Computed values

ScTi₃Co₈ in R3m, #160 by MACE-MPA-0 (machine-learned potential) → formation energy -0.31 eV per atom
CuSF in C2/m, #12 by rVV10 → formation energy -0.82 eV per atom
W2FePt9 in P4/mmm by r2SCAN-L (remark: doubtful) → formation energy -0.12 eV per atom
Rb4HfO4 in I-42m by SevenNet-0+D3(BJ) (machine-learned potential) → formation energy -2.02 eV per atom
Zr₃SiP in Cmcm, #63 by GGA-PBEsol → formation energy -1.02 eV per atom
SrLaCd₂Si₂ in Pmma, #51 by SevenNet-l3i5 (machine-learned potential) → formation energy -0.43 eV per atom
CaAg₂Se₂ in P3̄m1, #164 by r2SCAN+D3(BJ) (remark: doubtful: it includes the strain energy of another functional's geometry) → formation energy -0.99 eV per atom
Cs3NaNb4O12 in Im-3m by HSE06 → formation energy -2.38 eV per atom
TiPtO₄ in Cmmm, #65 by r2SCAN+D3(BJ) → formation energy -2.00 eV per atom
Rh₃MnAs₄ in Pm, #6 by GGA-PBEsol → formation energy -0.46 eV per atom
LaIr2Zn2 in I4/mmm by GGA-PBEsol → formation energy -0.33 eV per atom
CuTaVO₆ in P1̄, #2, P-1 order with 67% unlike pairs by r²SCAN (remark: not the ground state) → formation energy -2.33 eV per atom
Hg3SeTe2 in I-4m2 by PET-MAD-S 1.6 (machine-learned potential) → formation energy -0.22 eV per atom
Au₃PS₄ in P4̄3m, #215 by r²SCAN → formation energy 0.04 eV per atom
MgPtGa in I4mm by RPA@r2SCAN → formation energy -0.64 eV per atom
Ga2Sb2STe5, sheet by GGA-PBEsol → formation energy -0.14 eV per atom
BaAg2ZnPb in Imm2 by r²SCAN → formation energy -0.27 eV per atom
ScPd₂Ga in Cmcm, #63 by r²SCAN (remark: doubtful: it includes the strain energy of another functional's geometry) → formation energy -0.88 eV per atom
Si₄NbC₃N₂ in R3̄m, #166 by GGA-PBEsol → formation energy -0.11 eV per atom
PtCuGaAl in F4̄3m, #216 by PET-OMat-S (machine-learned potential) → formation energy -0.45 eV per atom
NaAl₂TaO₆ in R3̄, #148 by BEEF-vdW → formation energy -2.73 eV per atom
Pb₂Sb₂S₃Po₂ in P3̄m1, #164 by r2SCAN+rVV10 → formation energy -0.40 eV per atom
Cu₂VTe₃ in P2₁/m, #11 by r2SCAN+D3(BJ) (remark: doubtful: it includes the strain energy of another functional's geometry) → formation energy -0.25 eV per atom
Ti3IrPt2Si3 in P3m1 by rMS-RPBEl (remark: doubtful: it includes the strain energy of another functional's geometry) → formation energy -0.58 eV per atom